Simulation summary

hydroxylated monoclinic HfO₂(1̄11) surface (2.3 terminal OH/nm², 2.3 bridging OH/nm²), C atom (in C5HF6O2; bonded to 3 F and C; one of 2 alike) of reacted hexafluoroacetylacetone (enol) (split into C5HF6O2 (on Hf) and H (on O)), coverage 0.76 per nm²
functional: PBEsol ΔSCF on r²SCAN+rVV10 geometries
remark: not checked against measurements; other products may be lower
core-level C 1s binding-energy shift (relative to C bonded to 3 F and C in gaseous Hhfac, a mean over 2 such atoms): -1.42 eV

NH₂- and NH-covered beta-phase Si₃N₄(0001) (6.0 and 6.0 per nm², respectively), C atom (in C6H18N3Zr; bonded to 3 H and N; one of 6 alike) of the adsorbed product of the step N-H* + Zr(NMe2)4 → N-Zr(NMe2)3* + HNMe2, coverage 0.67 per nm²
functional: r²SCAN ΔSCF on r²SCAN+rVV10 geometries
remark: not checked against measurements; the product may have lower forms
core-level C 1s binding-energy shift (relative to C bonded to 3 H and N in gaseous Zr(NMe2)4, a mean over 8 such atoms): -1.72 eV
initial-state part of the C 1s shift (relative to C bonded to 3 H and N in gaseous Zr(NMe2)4, a mean over 8 such atoms): -0.88 eV
final-state (screening) part of the C 1s shift (relative to C bonded to 3 H and N in gaseous Zr(NMe2)4, a mean over 8 such atoms): -0.84 eV